Simulation summary

Calculations on a (010)-oriented surface of In2 Ni3 Sb2 [Cm, no. 8] (thickness t = 8.1 Å) with r²SCAN (remark: doubtful: it includes the strain energy of another functional's geometry) yield a γ_surf of 1.02 J/m2. When Mg (P63/mmc) is measured, the mean surface energy is 0.79 J/m². With GGA-PBEsol, we obtain for a (0001)-oriented surface of Mg [R-3m, no. 166] (thickness t = 13.0 Å) a γ_surf of 0.62 J/m2. When Ag (Fm-3m) is measured, the mean surface energy is 1.14 J/m² (crystal-vapor). Calculations on a (111)-oriented surface of Ag (thickness t = 7.0 Å) with GGA-PBE (remark: doubtful: it includes the strain energy of another functional's geometry) yield a γ_surf of 0.70 J/m2. Calculations on a (001)-oriented surface of B4 Fe2 Mo1 [Immm, no. 71] (thickness t = 18.8 Å) with LDA (remark: doubtful: it includes the strain energy of another functional's geometry) yield a γ_surf of 3.18 J/m2. Calculations on the (010) surface of AgCuO2 [C2/m] (5.7 Å film) with GGA-PBE yield a γ_surf of 1.01 J/m2. With GGA-PBEsol, we obtain for a (100)-oriented surface of Cu1 P1 Si1 Zr1 [P4/nmm, no. 129] (thickness t = 3.6 Å) a γ_surf of 1.83 J/m2. With MACE-MPA-0 (machine-learned potential), we obtain for a (100)-oriented surface of Ni1 Pd1 Si2 [P2₁, no. 4] (thickness t = 13.6 Å) a γ_surf of 1.06 J/m2. With PET-OMat-S (machine-learned potential), we obtain for a (001)-oriented surface of Fe1 K1 Se2 [C2/c, no. 15] (thickness t = 7.8 Å) (remark: not the ground state) a γ_surf of 0.36 J/m2. With GGA-PBE, we obtain for the (11-20) surface of GaAlP2 [R3m] (5.8 Å film) a γ_surf of 0.87 J/m2. Calculations on a (110)-oriented surface of C2 Nb1 Ti1 [P4/mmm, no. 123] (thickness t = 11.0 Å) with GGA-PBEsol yield a γ_surf of 1.72 J/m2. With GGA-PBE, we obtain for a (010)-oriented surface of As1 Co1 Pd1 [Pnma, no. 62] (thickness t = 5.5 Å) a γ_surf of 1.33 J/m2. Calculations on a (010)-oriented surface of Ge2 Pd1 Pt1 [Pmc2₁, no. 26] (thickness t = 18.8 Å) with WC (remark: doubtful: it includes the strain energy of another functional's geometry) yield a γ_surf of 1.91 J/m2. Experimentally, Co (Fm-3m) has a mean surface energy of 1.95 J/m² (solid at melting point). Calculations on a (001)-oriented surface of Co [Fm-3m, no. 225] (thickness t = 7.0 Å) with MEAM (force field) yield a γ_surf of 2.10 J/m2. With GGA-PBEsol, we obtain for a (001)-oriented surface of Al2 O5 Si1 [Cmcm, no. 63] (thickness t = 4.5 Å) a γ_surf of 1.92 J/m2. With r²SCAN, we obtain for a (0001)-oriented surface of Ga2 Li3 [R-3m, no. 166] (thickness t = 13.8 Å) (remark: doubtful: it includes the strain energy of another functional's geometry) a γ_surf of 2.01 J/m2. With r²SCAN+rVV10, we obtain for a (110)-oriented surface of B4 Cr1 [Immm, no. 71] (thickness t = 4.8 Å) (remark: doubtful) a γ_surf of 2.82 J/m2. With r²SCAN, we obtain for a (100)-oriented surface of Hf1 O2 [P4₂/nmc, no. 137] (thickness t = 8.9 Å) (remark: doubtful: it includes the strain energy of another functional's geometry) a γ_surf of 1.76 J/m2. With CHGNet 0.3.0 (machine-learned potential), we obtain for a (010)-oriented surface of ordered Cd₀.₇₅Zn₀.₂₅S₀.₅Se₀.₅ [Cm, no. 8] (thickness t = 8.4 Å) a γ_surf of 0.18 J/m2. With GGA-PBEsol, we obtain for a (001)-oriented surface of Ti1 W2 [Fmmm, no. 69] (thickness t = 20.0 Å) a γ_surf of 3.26 J/m2. Calculations on the (110) surface of GeAlAsSe [P4/mmm] (8.2 Å film) with PET-OMat-S (machine-learned potential) yield a γ_surf of 0.28 J/m2. With SevenNet-0 (machine-learned potential), we obtain for a (010)-oriented surface of ordered In₀.₅Al₀.₅N [Pmn2₁, no. 31] (thickness t = 5.9 Å) a γ_surf of 2.68 J/m2. Calculations on the (100) surface of Pt3Au2Cu [C2/m] (8.5 Å film) with MACE-MPA-0 (machine-learned potential) yield a γ_surf of 1.45 J/m2. Calculations on the (010) surface of Sb2Te3 [Immm] (12.5 Å film) with PET-MAD-S 1.6 (machine-learned potential) yield a γ_surf of 0.20 J/m2. With GGA-PBEsol, we obtain for a (100)-oriented surface of Hf2 N2 O1 [C2/m, no. 12] (thickness t = 11.1 Å) a γ_surf of 1.74 J/m2.